Simulation summary

Crystal; Symmetry; Case; Theory; Result
WTi3O8; #5; -; r²SCAN; "lattice constant a 5.427 Å; lattice constant b 9.598 Å; lattice constant c 5.435 Å"
VS2; #63; -; r2SCAN+D3(BJ); "lattice constant a 3.171 Å; lattice constant b 5.492 Å; lattice constant c 11.92 Å; density 3.682 g/cm³; mean distance to the nearest neighbour 2.351 Å; mean distance from V to its 6 nearest neighbours 2.351 Å"
Pt3PdS8; #166; ultrathin sheet, 1 layer; rev-vdW-DF2; formation energy -0.35 eV per atom
MnFe7(100) surface; #139; 9.9 Å film; BEEF-vdW; "density of states within about 0.2 eV of the Fermi level 1.049 states/eV per atom; spin polarisation near the Fermi level 13.93 %; largest spin moment on one atom 2.675 μB"